DFT results

r2SCAN run on tetragonal ZrInBa₂O₆ in P4/mmm, no. 123 finished: electron occupation of the 5p subshell per barium atom = 5.9, occupied Ba 5p band center relative to the Fermi level = -10.49 eV, electron occupation of the 5s subshell per indium atom = 0.5, occupied In 5s band center relative to the Fermi level = -4.92 eV, electron occupation of the 5p subshell per indium atom = 0.7, occupied In 5p band center relative to the Fermi level = -2.91 eV